Computed values

Q: What does r2SCAN+rVV10 give for Ba4Cu (space group C2/m)?
A: The formation energy is 0.02 eV/atom.